Formula; System; Method; Remark; Result
exchange reaction TiH2I2(g) + AlH3(g) → TiH3I(g) + AlH2I(g); -; ωB97M-V//ωB97X-D3(BJ); not checked against measurements; "molar reaction enthalpy Δ_rH at T = 298 K 36.7 kJ mol⁻¹; Δ_rG(100 °C, 1 bar) 32.2 kJ mol⁻¹; Δ_rG(200 °C, 1 bar) 30.5 kJ mol⁻¹; Δ_rG(300 °C, 1 bar) 28.6 kJ mol⁻¹; Δ_rG(400 °C, 1 bar) 26.8 kJ mol⁻¹"
a-InGaZnO (In:Ga:Zn = 1:4:1); O atom (neighbours Ga at 1.81 Å (which has 5 O), Ga at 1.91 Å (5 O), Zn at 1.94 Å (5 O)), undefected host, quenched structure no. 4, broadening width 1 eV, energies corrected to reproduce the experimental peak in ZnO; r2SCAN with a full core hole; "not checked against measurements; a learned potential made the glass"; "O K-edge σ_abs at peak 1 of 3 0.96 Mb; σ_abs at O K-edge peak 2 of 3 1.03 Mb; maximum cross-section of the 3rd of 3 peaks in the O K-edge absorption spectrum 0.81 Mb"
gas-phase proton-transfer reaction TaBr2Cl3 + HCl → TaBrCl4 + HBr; -; PW6B95-D3(BJ)//ωB97X-D3(BJ); the same calculation in ωB97M-V missed its lab check on activation energies; activation enthalpy at 298 K relative to the separated reactants on the singlet surface 12.3 kJ mol⁻¹
aqueous cleavage of the In-O bond of In(OH)2(H2O)-OZn(OH)(H2O)2 (a cluster model of an oxide of In, Ga, Zn or Sn, such as IGZO or ITO) by water; extra explicit H2O: 3, medium: pure water, reaction: hydrolysis; ωB97M-V/SMD//B3LYP-D4; "this method missed its lab check; the change with temperature is unreliable; the metal has fewer neighbors than in many solids, so may react far more easily than its film; the metal may hold too few waters; ωB97M-V's barriers on metals are below measured ones; forms with a further bridge, which can be much lower, were left out"; "effective activation Gibbs energy at 80 °C (maximum rise above the lowest preceding minimum, reactants included) 31.3 kJ mol⁻¹; log10 of the pseudo-first-order Eyring rate constant per bond in s⁻¹ at 80 °C in pure water 8.2; effective activation Gibbs energy at 160 °C (maximum rise above the lowest preceding minimum, reactants included) 43.8 kJ mol⁻¹; log10 of the pseudo-first-order Eyring rate constant per bond in s⁻¹ at 160 °C in pure water 7.7"